Computed values

| Formula | System | Theory | Remark | Result |
|---|---|---|---|---|
| free-standing slab model of the anatase (I41/amd) TiO$_{2}$ (112) surface containing 6 cation layers | 1 O removed per 29 Å² of each surface, with 2 F added in place of each | one-shot HSE06 on r2SCAN+rVV10 orbitals and geometries | not checked against measurements; the k-mesh can miss a band edge | ionisation energy (mean of both faces) 9.45 eV |
| a free-standing (100) film of 6 cation layers cut from antipolar orthorhombic (Pbca) Hf0.5Zr0.5O2 | indexed on a 10.0 × 5.2 × 5.1 Å cell, Hf and Zr in alternate planes, at +3% biaxial strain, bare | HSE06 on r2SCAN+rVV10 geometries | not checked against measurements; the k-mesh can miss a band edge | ionisation energy (mean of both faces) 8.14 eV; electron affinity (mean of both faces) 3.14 eV; theoretical band gap (counting any surface states) 4.99 eV |